Computed values

Calculations on interstitial H in amorphous In-Sn-Zn oxide (In:Sn:Zn = 1:1:1) (mean over sites) with DFT (r2SCAN) (remark: a learned potential made the glass; not checked against measurements; some of its traps are shallow in r2SCAN, and may ionise in a larger cell) yield an energy of a hydroxyl with two nearby trapped electrons relative to the hydride in charge state -1 of -0.48 eV.
With HSE06 (relaxed in HSE06), we obtain for hydrogen interstitial (H_i) in a-In-Hf-Zn-O with In:Hf:Zn = 3:1:2 (site-averaged value) (remark: a learned potential made the glass; not checked against measurements; some of its traps are shallow in r2SCAN, and may ionise in a larger cell) an energy of a hydroxyl with two nearby trapped electrons relative to the hydride in charge state -1 of -0.34 eV.